Calculated properties

compound; method; r(Ru–C) of the reacting bond in the first reactant [Å]; Mayer bond order of the first reactant's reacting ruthenium–carbon bond; Hirshfeld charge of Ru in the first reactant [e]; R_H–O (reacting bond in reactant 2) [Å]; Mayer bond order (MBO) of the reactive H–O bond in the second reactant
the gas-phase protolysis Ru(C2H5)Cp(CO)2 + CH3CH2OH → Ru(CH3CH2O)(C2H5)(CO)2 + CpH; ωB97X-D3(BJ); 2.25; 1.82; 0.33; 0.96; 0.98